First-principles data

Task: estimate the dielectric-dependent r²SCAN hybrid on r²SCAN geometries result for Cd_Ga at an a-type edge threading dislocation in GaN (space group P6₃mc, No. 186) (Burgers vector 1/3⟨11-20⟩, line along [0001], glide plane (1-100), core structure: 8 ring, one defect per 10.4 Å of line) (remark: the same calculation in r2SCAN missed its lab check in Si; the clean core has a lower form, which was corrected for).
Answer: binding energy to the dislocation (positive if they attract, charge -1) 2.08 eV

Q: What does DFT (r2SCAN) give for C_i at the C-core vacancy-type Frank partial dislocation in SiC (space group P6₃mc, No. 186) (4H polytype, b = 1/4[0001], u = ⟨11-20⟩, stacking-fault plane (0001), lowest-energy core model found, linear defect density 1 per 12.3 Å) (remark: this method missed its lab check in Si; the core shifts or is rebuilt, so it depends on the defects' spacing; may include the metastable core's own relaxation)?
A: The binding energy to the dislocation (positive if they attract, Fermi level 0.57 eV above the valence band) is 4.86 eV and the binding energy to the dislocation (positive if they attract, Fermi level 1.74 eV above the valence band) is 5.14 eV.

Task: estimate the DFT (r2SCAN) result for Ge_i at the core of the undissociated 60° dislocation in Si (space group Fd3̄m, No. 227) (Burgers vector 1/2⟨110⟩, line along ⟨110⟩, glide plane (111), core structure: glide set, with a 5/7 ring and its core atoms paired along the line, one defect per 15.4 Å of line) (remark: this method missed its lab check).
Answer: binding energy to the dislocation (positive if they attract, charge 0) 2.52 eV

Q: What does DFT (r2SCAN) give for substitutional Si on the P site at the Ga-core 90° Shockley partial in GaP (space group F4̄3m, No. 216) (Burgers vector 1/6⟨112⟩, line along ⟨110⟩, glide plane (111), core structure: glide set, with the double-period reconstruction, one defect per 15.4 Å of line) (remark: this method missed its lab check in Si; includes the potential of a charged line, which depends on the cell)?
A: The binding energy to the dislocation (positive if they attract, Fermi level 0.45 eV above the valence band) is 0.97 eV and the binding energy to the dislocation (positive if they attract, Fermi level 1.27 eV above the valence band) is 0.22 eV.

Q: What does dielectric-dependent r²SCAN hybrid on r²SCAN geometries give for palladium interstitial at the Lomer edge dislocation in Ge (space group Fd3̄m, No. 227) (Burgers vector 1/2⟨110⟩, line along ⟨110⟩, glide plane (001), core structure: 5/7 ring, one defect per 16.1 Å of line) (remark: the same calculation in r2SCAN missed its lab check in Si; an electronic state is unsure; the crystal between the cell's cores is strongly sheared)?
A: The binding energy to the dislocation (positive if they attract, charge 0) is 1.07 eV.

Task: estimate the HSE06 on r²SCAN geometries result for Be_Al substitutional defect at a 30° Shockley partial with Al core in AlAs (space group F4̄3m, No. 216) (Burgers vector 1/6⟨112⟩, line along ⟨110⟩, glide plane (111), core structure: glide set, with its core atoms paired along the line, one defect per 16.1 Å of line) (remark: the same calculation in r2SCAN missed its lab check in Si; includes the potential of a charged line, which depends on the cell).
Answer: binding energy to the dislocation (positive if they attract, Fermi level 0.86 eV above the valence band) 1.13 eV and binding energy to the dislocation (positive if they attract, Fermi level 1.83 eV above the valence band) -0.11 eV

Q: What does DFT (r2SCAN) give for Na on Cd's site at the Te core of the Frank partial of interstitial type in CdTe (space group F4̄3m, No. 216) (b = 1/3⟨111⟩, line direction ⟨110⟩, stacking fault on (111), lowest-energy core structure found, one defect per 18.5 Å of dislocation line) (remark: this method missed its lab check in Si; includes the potential of a charged line, which depends on the cell)?
A: The binding energy to the dislocation (positive if they attract, Fermi level 0.27 eV above the valence band) is 0.83 eV and the binding energy to the dislocation (positive if they attract, Fermi level 1.13 eV above the valence band) is 0.55 eV.

Task: estimate the r²SCAN on PBEsol geometries result for Nb-site Co impurity at the edge dislocation (b = 1/2⟨111⟩) in Nb (space group Im3̄m, No. 229) (b = 1/2⟨111⟩, ξ ∥ ⟨112⟩, (110) glide plane, defect repeated periodically every 8.0 Å along the line) (remark: this method missed its lab check in other metals).
Answer: binding energy to the dislocation (positive if they attract) 0.56 eV

Q: What does HSE06 on r²SCAN geometries give for Cu_i at the P-terminated core of the 30° Shockley partial in BP (space group F4̄3m, No. 216) (Burgers vector 1/6⟨112⟩, line along ⟨110⟩, glide plane (111), core structure: glide set, with its core atoms paired along the line, one defect per 12.8 Å of line) (remark: the same calculation in r2SCAN missed its lab check in Si; includes the potential of a charged line, which depends on the cell)?
A: The binding energy to the dislocation (positive if they attract, Fermi level 0.16 eV above the valence band) is 1.04 eV and the binding energy to the dislocation (positive if they attract, Fermi level 1.68 eV above the valence band) is 2.83 eV.

Task: estimate the DFT (r2SCAN) result for Si replacing Ga at the As-core Frank partial of vacancy type in GaAs (space group F4̄3m, No. 216) (b = 1/3⟨111⟩, line direction ⟨110⟩, stacking fault on (111), lowest-energy core structure found, one defect per 16.0 Å of dislocation line) (remark: this method missed its lab check in Si; includes the potential of a charged line, which depends on the cell).
Answer: binding energy to the dislocation (positive if they attract, Fermi level 0.09 eV above the valence band) 0.41 eV and binding energy to the dislocation (positive if they attract, Fermi level 0.85 eV above the valence band) 0.85 eV

Task: estimate the dielectric-dependent r²SCAN hybrid on r²SCAN geometries result for Ni_In at the In core of the Lomer edge dislocation in InP (space group F4̄3m, No. 216) (Burgers vector 1/2⟨110⟩, line along ⟨110⟩, glide plane (001), core structure: 5/7 ring, one defect per 16.7 Å of line) (remark: the same calculation in r2SCAN missed its lab check in Si; may be much too strong, as the cell's other dislocations add to the shear; includes the potential of a charged line, which depends on the cell; the crystal between the cell's cores is strongly sheared).
Answer: binding energy to the dislocation (positive if they attract, Fermi level at mid-gap, charge +1 at the core and -1 in the bulk) 0.45 eV

Q: What does DFT (r2SCAN) give for 30° Shockley partial dislocation with an C interstitial in C (space group Fd3̄m, No. 227) (Burgers vector 1/6⟨112⟩, line along ⟨110⟩, glide plane (111), core structure: glide set, with its core atoms paired along the line, one defect per 10.1 Å of line) (remark: this method missed its lab check in Si)?
A: The binding energy to the dislocation (positive if they attract, charge 0) is 4.72 eV, the binding energy to the dislocation (positive if they attract, charge +1) is 4.40 eV and the binding energy to the dislocation (positive if they attract, charge -1) is 5.34 eV.

Q: What does DFT (r2SCAN) give for O_i at the B-terminated core of the 90° Shockley partial in BAs (space group F4̄3m, No. 216) (Burgers vector 1/6⟨112⟩, line along ⟨110⟩, glide plane (111), core structure: glide set, with the double-period reconstruction, one defect per 13.5 Å of line) (remark: this method missed its lab check in Si; the clean dislocation would itself be charged)?
A: The binding energy to the dislocation (positive if they attract, charge 0) is 2.34 eV.

Task: estimate the dielectric-dependent r²SCAN hybrid on r²SCAN geometries result for H_N at an a-type edge threading dislocation in AlN (space group P6₃mc, No. 186) (Burgers vector 1/3⟨11-20⟩, line along [0001], glide plane (1-100), core structure: 4 ring, one defect per 10.0 Å of line) (remark: the same calculation in r2SCAN missed its lab check in Si; the clean core has a lower form, which was corrected for; the core shifts or is rebuilt, so it depends on the defects' spacing).
Answer: binding energy to the dislocation (positive if they attract, Fermi level at mid-gap, charge 0 at the core and +2 in the bulk) 3.92 eV

Q: What does RPBE on PBEsol geometries give for substitutional Mn on the Al site at the 1/2⟨110⟩ 60° dislocation in Al (space group Fm3̄m, No. 225) (b = 1/2⟨110⟩, ξ ∥ ⟨110⟩, (111) glide plane, defect repeated periodically every 8.5 Å along the line) (remark: the same calculation in r2SCAN missed its lab check)?
A: The binding energy to the dislocation (positive if they attract) is 0.15 eV.

Task: estimate the HSE06 on r²SCAN geometries result for Si_P substitutional defect at a 30° Shockley partial with P core in AlP (space group F4̄3m, No. 216) (Burgers vector 1/6⟨112⟩, line along ⟨110⟩, glide plane (111), core structure: glide set, with its core atoms paired along the line, one defect per 15.5 Å of line) (remark: the same calculation in r2SCAN missed its lab check in Si; includes the potential of a charged line, which depends on the cell).
Answer: binding energy to the dislocation (positive if they attract, charge -1) 1.13 eV